Computed values

amorphous In-Zn oxide (In:Zn = 1:2), Zn atom (bonded to 4 O; to 5 O without the defect; 3.57 Å from the defect) at an O vacancy with one H 2.6 Å away (charge -1; as H on metal; the missing O was bonded to 2 In and 1 Zn; the metals nearest to the vacant site are Zn at 1.7 Å, In at 1.7 Å, In at 1.9 Å, In at 3.2 Å and Zn at 3.7 Å) by LAK on r2SCAN geometries (remark: such values missed their lab check; a learned potential made the glass; metals trap two of the electrons, and in HSE06 such forms are almost never as stable as charge +1) => ⁶⁷Zn quadrupolar coupling constant C_Q -17.0 MHz
amorphous In-Zn oxide (In:Zn = 1:5), Zn atom (bonded to 3 O; to 4 O without the defect; 3.40 Å from the defect) at an O vacancy with one H 2.2 Å away (charge -1; as H on metal; the missing O was bonded to 4 Zn; the metals nearest to the vacant site are Zn at 1.6 Å, Zn at 1.6 Å, Zn at 1.9 Å, Zn at 2.3 Å and Zn at 3.4 Å) by LAK on r2SCAN geometries (remark: such values missed their lab check; a learned potential made the glass; it may ionize in a larger cell; metals trap two of the electrons, and in HSE06 such forms are almost never as stable as charge +1) => ⁶⁷Zn quadrupolar coupling constant C_Q 55.9 MHz
amorphous In-Zn mixed oxide with a molar In-to-Zn ratio of 2:1, Zn atom (bonded to 4 O; 3.79 Å from the defect) at an O vacancy holding one H (charge +1; as H on metal; the missing O was bonded to 2 In and 1 Zn; nearest metals Zn at 1.8 Å, In at 2.1 Å, In at 2.6 Å, In at 3.7 Å and Zn at 3.8 Å) by HSE06 on r2SCAN geometries (remark: such values missed their lab check; a learned potential made the glass; includes a lasting rearrangement of the glass) => ⁶⁷Zn quadrupolar coupling constant C_Q 37.8 MHz
amorphous In-Ga-Zn-O (In:Ga:Zn = 1:1:2), Zn atom (bonded to 4 O; 3.58 Å from the defect) at interstitial H (charge +1; as a hydroxyl; nearest metals Zn at 2.4 Å, Zn at 2.6 Å, Zn at 2.8 Å, Ga at 2.9 Å and In at 3.0 Å) by HSE06 on r2SCAN geometries (remark: such values missed their lab check; a learned potential made the glass; includes a lasting rearrangement of the glass) => ⁶⁷Zn quadrupolar coupling constant C_Q 27.2 MHz
amorphous In-Ga-Zn-O (In:Ga:Zn = 5:1:6), Zn atom (bonded to 4 O at 1.94 to 2.17 Å), melt-quench model no. 7, without defects by r2SCAN (remark: such values missed their lab check; a learned potential made the glass; the sign means little, as η is near 1) => ⁶⁷Zn quadrupolar coupling constant C_Q 25.0 MHz, η$_Q$ 0.91
amorphous Ga-Zn mixed oxide with a molar Ga-to-Zn ratio of 1:1, Zn atom (bonded to 5 O at 1.96 to 2.21 Å), melt-quench model no. 8, without defects by HSE06 on r2SCAN geometries (remark: such values missed their lab check; a learned potential made the glass) => ⁶⁷Zn quadrupolar coupling constant C_Q -24.5 MHz
amorphous In-Ga-Zn-O (In:Ga:Zn = 2:1:1), Zn atom (bonded to 4 O at 1.94 to 2.11 Å), melt-quench model no. 8, without defects by r2SCAN (remark: such values missed their lab check; a learned potential made the glass) => ⁶⁷Zn quadrupolar coupling constant C_Q 21.2 MHz, η$_Q$ 0.29
amorphous Ga-Zn mixed oxide with a molar Ga-to-Zn ratio of 1:5, Zn atom (bonded to 4 O; 2.74 Å from the defect) at interstitial H (charge -1; as a hydroxyl; nearest metals Zn at 2.3 Å, Zn at 2.4 Å, Zn at 2.5 Å, Ga at 2.5 Å and Zn at 2.7 Å) by r2SCAN (remark: such values missed their lab check; a learned potential made the glass; metals trap two of the electrons, and in HSE06 such forms are almost never as stable as charge +1; includes a lasting rearrangement of the glass) => ⁶⁷Zn quadrupolar coupling constant C_Q 16.2 MHz, η$_Q$ 0.83
amorphous Ga-Zn mixed oxide with a molar Ga-to-Zn ratio of 1:2, Zn atom (bonded to 4 O; 2.93 Å from the defect) at interstitial H (charge -1; as H on metal; nearest metals Ga at 1.5 Å, Ga at 2.6 Å, Zn at 2.9 Å, Zn at 3.0 Å and Ga at 3.1 Å) by r2SCAN (remark: such values missed their lab check; a learned potential made the glass; usually not the lowest form at this charge; includes a lasting rearrangement of the glass) => ⁶⁷Zn quadrupolar coupling constant C_Q 25.7 MHz, η$_Q$ 0.69
a-InGaZnO$_4$ (low density, 5.24 g/cc), Zn atom (bonded to 4 O; 3.10 Å from the defect) at interstitial H (charge -1; as a hydroxyl; nearest metals Zn at 2.5 Å, Zn at 2.6 Å, In at 2.8 Å, Ga at 2.9 Å and Zn at 3.1 Å) by LAK on r2SCAN geometries (remark: such values missed their lab check; a learned potential made the glass; the structure isn't a minimum in HSE06; metals trap two of the electrons, and in HSE06 such forms are almost never as stable as charge +1) => ⁶⁷Zn quadrupolar coupling constant C_Q 12.5 MHz
amorphous In-Zn mixed oxide with a molar In-to-Zn ratio of 1:1, Zn atom (bonded to 4 O at 1.90 to 2.06 Å) (the 3rd highest in coupling of 3 such), melt-quench model no. 6, without defects by r2SCAN (remark: such values missed their lab check; a learned potential made the glass) => ⁶⁷Zn quadrupolar coupling constant C_Q 23.8 MHz, η$_Q$ 0.73
amorphous In-Ga-Zn oxide (In:Ga:Zn = 1:3:6), Zn atom (bonded to 4 O at 1.95 to 2.05 Å), defect-free, quenched sample 7 by HSE06 on r2SCAN geometries (remark: such values missed their lab check; a learned potential made the glass) => ⁶⁷Zn quadrupolar coupling constant C_Q 19.1 MHz
amorphous In-Ga-Zn-O (In:Ga:Zn = 3:2:1), Zn atom (neighbours O at 2.00, 2.05, 2.06 and 2.09 Å; H at 1.70 Å; nearest metal Ga at 3.07 Å; 1.7 Å from the defect) at interstitial H (charge -1; as H on metal; nearest metals Zn at 1.7 Å, Zn at 1.8 Å, Ga at 3.1 Å, Zn at 3.1 Å and Ga at 3.2 Å) by r2SCAN (remark: such values missed their lab check; a learned potential made the glass; usually not the lowest form at this charge) => ⁶⁷Zn quadrupolar coupling constant C_Q 17.4 MHz, η$_Q$ 0.52
amorphous In-Zn mixed oxide with a molar In-to-Zn ratio of 1:3, Zn atom (bonded to 4 O; 3.55 Å from the defect) at an O vacancy with one H 3.4 Å away (charge -1; as H on metal; the missing O was bonded to 4 Zn; the metals nearest to the vacant site are In at 1.8 Å, Zn at 1.9 Å, Zn at 1.9 Å, Zn at 2.7 Å and Zn at 3.1 Å) by LAK on r2SCAN geometries (remark: such values missed their lab check; a learned potential made the glass; it may ionize in a larger cell; metals trap two of the electrons, and in HSE06 such forms are almost never as stable as charge +1) => ⁶⁷Zn quadrupolar coupling constant C_Q 25.7 MHz
amorphous Ga-Zn mixed oxide with a molar Ga-to-Zn ratio of 2:1, Zn atom (bonded to 4 O; 2.28 Å from the defect) at interstitial H (charge +1; as a hydroxyl; nearest metals Zn at 2.3 Å, Ga at 2.4 Å, Zn at 2.8 Å, Ga at 3.0 Å and Ga at 3.1 Å) by r2SCAN (remark: such values missed their lab check; a learned potential made the glass; the sign means little, as η is near 1) => ⁶⁷Zn quadrupolar coupling constant C_Q -28.0 MHz, η$_Q$ 0.96
amorphous In-Ga-Zn-O (In:Ga:Zn = 1:2:1), Zn atom (bonded to 5 O at 1.97 to 2.19 Å), melt-quench model no. 5, without defects by HSE06 on r2SCAN geometries (remark: such values missed their lab check; a learned potential made the glass) => ⁶⁷Zn quadrupolar coupling constant C_Q 14.2 MHz
amorphous In-Ga-Zn-O (In:Ga:Zn = 2:1:3), Zn atom (bonded to 4 O; 2.63 Å from the defect) at interstitial H (charge -1; as a hydroxyl; nearest metals Zn at 2.5 Å, Zn at 2.6 Å, Zn at 2.6 Å, Ga at 2.7 Å and In at 2.7 Å) by HSE06 on r2SCAN geometries (remark: such values missed their lab check; a learned potential made the glass; it may ionize in a larger cell; metals trap two of the electrons, and in HSE06 such forms are almost never as stable as charge +1) => ⁶⁷Zn quadrupolar coupling constant C_Q 12.9 MHz
amorphous Ga-Zn oxide (Ga:Zn = 5:1), Zn atom (bonded to 4 O and 1 H; to 4 O without the defect; 1.85 Å from the defect) at interstitial H (charge -1; as H on metal; nearest metals Ga at 1.6 Å, Zn at 1.9 Å, Ga at 3.0 Å, Ga at 3.2 Å and Ga at 3.2 Å) by r2SCAN (remark: such values missed their lab check; a learned potential made the glass; usually not the lowest form at this charge) => ⁶⁷Zn quadrupolar coupling constant C_Q -13.4 MHz, η$_Q$ 0.71